orthorhombic Y5ScZn6 in #71 / PET-MAD-S 1.6 (machine-learned potential) / heat of formation -0.41 eV/atom
rhombohedral CoCu2Al4 in #166 / GGA-PBEsol / heat of formation -0.15 eV/atom
orthorhombic AgSbSe in #62 / optB88-vdW (remark: doubtful: it includes the strain energy of another functional's geometry) / heat of formation 0.03 eV/atom
trigonal Al4NP2Sb in #156 / HSE (remark: doubtful: it includes the strain energy of another functional's geometry) / heat of formation -0.43 eV/atom
rhombohedral InGa4P3Bi2 in #160 / r²SCAN / heat of formation -0.18 eV/atom
Cd3Ga3Si2SbO14 in P321 / LAK (remark: doubtful: it includes the strain energy of another functional's geometry) / heat of formation -2.20 eV/atom
tetragonal VNi7Ge2 in #139 / MACE-MPA-0 (machine-learned potential) / heat of formation -0.18 eV/atom
tetragonal TiTa5Al2 in #115 / SevenNet-l3i5 (machine-learned potential) / heat of formation -0.18 eV/atom
orthorhombic GeSc2S4 in #67 / r²SCAN / heat of formation -1.53 eV/atom
orthorhombic Ag2CdPbSSe3 in #38 / GGA-PBEsol / heat of formation -0.18 eV/atom
rhombohedral Ca2Pd3As in #166 / LDA (remark: doubtful: it includes the strain energy of another functional's geometry) / heat of formation -0.82 eV/atom
cubic Ba2Au6In in #225 / LDA (remark: doubtful: it includes the strain energy of another functional's geometry) / heat of formation -0.48 eV/atom